Q: What does rVV10 give for a S<sub>Pt</sub><sup>×</sup> center (next to 3 S and 3 Se) in SnPt<sub>3</sub>S<sub>4</sub>Se<sub>4</sub> (Cm) (cell size N<sub>atoms</sub> = 36)?
A: The mean radial shift ⟨Δr⟩ of the defect's first neighbours (negative if inward) is 0.088 Å and the maximum host-atom displacement is 0.209 Å.

Task: estimate the r²SCAN result for a (11-20)-oriented surface of Hf<sub>3</sub>ZrBi<sub>2</sub>As<sub>2</sub> (P3m1) (slab thickness = 9.8 Å).
Answer: mean nearest-neighbour distance 2.669 Å, vertical distance between the film's topmost and bottommost nuclei 8.662 Å and minimum atomic pair distance r<sub>min</sub> 2.540 Å

Q: What does MACE-MPA-0 (machine-learned potential) give for the (110) surface of V3W5 (P4/mmm) (10.9 Å film)?
A: The surface formation energy is 3.07 J/m^2.

Task: estimate the r²SCAN result for a (010)-oriented surface of Ti<sub>4</sub>W (P2<sub>1</sub>/m) (slab thickness = 9.1 Å).
Answer: electronic DOS in a window of about ±0.2 eV centered on the Fermi energy 1.416 states/eV per atom